Ir$_{4}$SiZn$_{3}$ in I4/mmm, no. 139 / r2SCAN meta-GGA (remark: metallic, and in good metals electrons carry most of the heat) / B/G 2.28 / longitudinal sound velocity 5.05 km/s / transverse elastic wave velocity v$_{t}$ 2.65 km/s / average sound speed v$_{avg}$ 2.97 km/s / θ$_{D}$ 373 K / κ$_{L}$,min 1.0 W/m·K
NH4FePO4·H2O in Pc / r²SCAN+U+rVV10 / B/G 2.60 / longitudinal sound velocity 5.61 km/s / transverse elastic wave velocity v$_{t}$ 2.83 km/s / average sound speed v$_{avg}$ 3.17 km/s / θ$_{D}$ 464 K / κ$_{L}$,min 1.5 W/m·K
FeIr$_{4}$Rh$_{4}$ in I4/mmm, no. 139 / r2SCAN meta-GGA (remark: metallic, and in good metals electrons carry most of the heat) / B/G 1.77 / longitudinal sound velocity 5.67 km/s / transverse elastic wave velocity v$_{t}$ 3.22 km/s / average sound speed v$_{avg}$ 3.58 km/s / θ$_{D}$ 444 K / κ$_{L}$,min 1.2 W/m·K
La2RhGe6 in P-3m1 / r2SCAN meta-GGA (remark: metallic, and in good metals electrons carry most of the heat) / B/G 1.81 / longitudinal sound velocity 4.45 km/s / transverse elastic wave velocity v$_{t}$ 2.51 km/s / average sound speed v$_{avg}$ 2.79 km/s / θ$_{D}$ 305 K / κ$_{L}$,min 0.71 W/m·K
Ga$_{4}$Ge$_{2}$Sr$_{3}$ in C2/m, no. 12 / r2SCAN meta-GGA (remark: metallic, and in good metals electrons carry most of the heat) / B/G 1.20 / longitudinal sound velocity 4.60 km/s / transverse elastic wave velocity v$_{t}$ 2.89 km/s / average sound speed v$_{avg}$ 3.18 km/s / θ$_{D}$ 324 K / κ$_{L}$,min 0.67 W/m·K
VWO4 in Cmmm / r²SCAN+U / B/G 2.61 / longitudinal sound velocity 6.93 km/s / transverse elastic wave velocity v$_{t}$ 3.49 km/s / average sound speed v$_{avg}$ 3.91 km/s / θ$_{D}$ 525 K / κ$_{L}$,min 1.6 W/m·K
Al$_{4}$EuRhSi$_{2}$ in P4/mmm, no. 123 / r2SCAN meta-GGA (remark: metallic, and in good metals electrons carry most of the heat) / B/G 1.77 / longitudinal sound velocity 5.98 km/s / transverse elastic wave velocity v$_{t}$ 3.39 km/s / average sound speed v$_{avg}$ 3.77 km/s / θ$_{D}$ 429 K / κ$_{L}$,min 1.0 W/m·K
CuLa$_{2}$Si$_{2}$ in C2/m, no. 12 / r2SCAN meta-GGA (remark: metallic, and in good metals electrons carry most of the heat) / B/G 1.35 / longitudinal sound velocity 4.48 km/s / transverse elastic wave velocity v$_{t}$ 2.74 km/s / average sound speed v$_{avg}$ 3.02 km/s / θ$_{D}$ 316 K / κ$_{L}$,min 0.68 W/m·K
Cr$_{4}$MgS$_{8}$ in R$\bar{3}$m, no. 166 / r2SCAN meta-GGA (remark: metallic, and in good metals electrons carry most of the heat) / B/G 1.77 / longitudinal sound velocity 5.57 km/s / transverse elastic wave velocity v$_{t}$ 3.16 km/s / average sound speed v$_{avg}$ 3.52 km/s / θ$_{D}$ 397 K / κ$_{L}$,min 0.95 W/m·K
LaSe$_{5}$Y$_{4}$ in C2/m, no. 12 / r2SCAN meta-GGA (remark: metallic, and in good metals electrons carry most of the heat) / B/G 2.29 / longitudinal sound velocity 4.63 km/s / transverse elastic wave velocity v$_{t}$ 2.43 km/s / average sound speed v$_{avg}$ 2.72 km/s / θ$_{D}$ 278 K / κ$_{L}$,min 0.62 W/m·K
Rh4SbAs3 in Pm / r2SCAN meta-GGA (remark: metallic, and in good metals electrons carry most of the heat) / B/G 2.58 / longitudinal sound velocity 5.03 km/s / transverse elastic wave velocity v$_{t}$ 2.54 km/s / average sound speed v$_{avg}$ 2.85 km/s / θ$_{D}$ 334 K / κ$_{L}$,min 0.87 W/m·K
F$_{10}$MnSr$_{4}$ in I4/m, no. 87 / r²SCAN+U / B/G 2.80 / longitudinal sound velocity 5.24 km/s / transverse elastic wave velocity v$_{t}$ 2.58 km/s / average sound speed v$_{avg}$ 2.89 km/s / θ$_{D}$ 348 K / κ$_{L}$,min 0.94 W/m·K